With r2SCAN, we obtain for Pb4AlSb3O13 in R3m, no. 160 a distance to the next valence band of 0.07 eV.

Calculations on NdBi(PO4)2 in I-4m2, no. 119 with r2SCAN yield a distance to the next valence band of 0.28 eV.

With r2SCAN, we obtain for Sr2WO5 in Cmcm, no. 63 a distance to the next valence band of 0.00 eV.

With r2SCAN, we obtain for γ-Ca2SiO4 in Pnma, no. 62 a distance to the next valence band of 0.00 eV.

Calculations on KNaZnP2O7 in P21/c, no. 14 with r2SCAN yield a distance to the next valence band of 0.00 eV.

Calculations on C16H16O5 in P21, no. 4 with r2SCAN+rVV10 yield a distance to the next valence band of 0.00 eV.

With r2SCAN, we obtain for La4O4SeS2 in Amm2, no. 38 a distance to the next valence band of 0.13 eV.

With r2SCAN+rVV10, we obtain for Cs3In2Br9 in P63/mmc, no. 194 a distance to the next valence band of 0.00 eV.

Calculations on Nb3SBr4Cl3 in P3m1, no. 156 with r2SCAN+rVV10 yield a distance to the next valence band of 0.00 eV.

With r2SCAN, we obtain for Na4ZnP6O18·6H2O in P-1 a distance to the next valence band of 0.06 eV.

With r2SCAN, we obtain for Ag2Ti4O9 in C2/m, no. 12 a distance to the next valence band of 0.01 eV.

Calculations on C30H24O4P2 in P-1, no. 2 with r2SCAN+rVV10 yield a distance to the next valence band of 0.13 eV.